## α-quartz silica, S_O–Zr_Si center, charge -1, spin 1/2, about C1 symmetry, nucleus: O with 2 Si at 1.60 to 1.63 Å, 3.64 Å from the atom with the most spin
DD-PBE0 on HSE06 geometries results
¹⁷O A_iso: -23.7 MHz
anisotropic ¹⁷O hyperfine coupling constant b (A∥ = a + 2b): -1.37 MHz
¹⁷O quadrupole coupling constant: -5.30 MHz
local spin population from Voronoi analysis: 0.036 electrons

## ruthenium [No. 194], ordered S-for-Ru substitution (1 per 16 Ru sites), neutral Ru15S cell of symmetry Pm, in tension along [0001], other stresses relaxed
r²SCAN results
remark: the cell distorts with no load, and only one orientation of that was followed
strain energy at 10% tensile strain: 149.5 meV atom⁻¹
strain energy at 12.5% tensile strain: 189.8 meV atom⁻¹

## monoclinic hafnium oxide [No. 14], Sc_Hf–Cu_i center, charge +1, spin 1/2, about C1 symmetry, nucleus: O with 1 Cu at 1.91 Å, 2 Hf at 2.11 to 2.18 Å and 1 Sc at 2.21 Å, 1.91 Å from the atom with the most spin
HSE06 results
p-projected spin magnetization within the atom's PAW sphere: 0.074 electrons

## the aqueous cleavage of the Si-N bond of Si(OH)3-NHSiH3 (a cluster model of silicon nitride) by H3PO4, no further explicit waters, etchant at 1 mol/L, associative path
DLPNO-CCSD(T)/CBS//B3LYP-D4 plus ωB97M-V/SMD solvation results
remark: this method missed its lab check; ωB97M-V's Si-N barriers are far below those from measured etch rates
Gibbs energy of activation at 25 °C taken as the largest increase from the reactants or any preceding minimum: 34.8 kJ/mol
log10(k_Eyring/s⁻¹) per bond at 25 °C with 1 mol/L etchant: 6.7